DFT results

| crystal | system | functional | remark | ⟨d(S–Ge)⟩ over 4 Ge neighbors of the defect S [Å] |
|---|---|---|---|---|
| zinc blende Si0.5Ge0.5 | S(Si), T_d-symmetric defect with charge q = 0 in the ordered alloy | RPBE at r²SCAN's lattice | the cell may be too small; may depend on the cell's size and k-points | 2.521 |